DFT results

Crystal, Space group, Method, Result
Zr5Ru4Au, #123, r2SCAN, absorptive part ε_2 of the interband dielectric function averaged from 800 to 2500 nm 40
Ba2MgUO6, #225, HSE06, theoretical electronic band gap 3.94 eV
CoPt14Cu, #38, r2SCAN, atomic volume 14.9 Å^3/atom
La3Ag3Au2, #189, r2SCAN, formation enthalpy -0.54 eV/atom
HoFe6Sn6, #71, r2SCAN, total magnetic moment without the 4f contribution 0.00 μB per formula unit
LuThPt2, #38, r2SCAN, "abs. cross section per particle volume (small sphere in water, 400–700 nm) 17 μm²/μm³; abs. cross section per particle volume (small sphere in water, 700–1350 nm) 6.6 μm²/μm³"
PdPtZn, #6, r2SCAN, elastic modulus c11 301 GPa; elastic modulus c12 150 GPa; elastic modulus c13 130 GPa; elastic modulus c22 294 GPa; elastic modulus c23 143 GPa; elastic modulus c33 314 GPa
AuF4, #43, r2SCAN, shear modulus μ 12.1 GPa; Young's modulus of elasticity 32.0 GPa; Poisson's coefficient ν 0.32; theoretical density 6.52 g/cm³; incompressibility K 27.5 GPa; universal anisotropy factor A_U 2.9
LuVF6, C2/m, r²SCAN+U, V magnetic moment 1.55 μ_B
Y2ScHf3N6, #12, r2SCAN, Y 4d contribution to N(E_F) in states per eV per Y atom 0.30; Sc 3d contribution to N(E_F) in states per eV per Sc atom 0.42; Hf 5d contribution to N(E_F) in states per eV per Hf atom 0.37; N 2p contribution to N(E_F) in states per eV per N atom 0.075
Ir2TaAl, #139, r2SCAN, bulk elastic modulus 275 GPa
Sr4PtAsO, #107, r²SCAN+rVV10, hyperbolic bandwidth 0.30 eV; absorptive part ε_2 of the interband dielectric function averaged from 800 to 2500 nm 4.0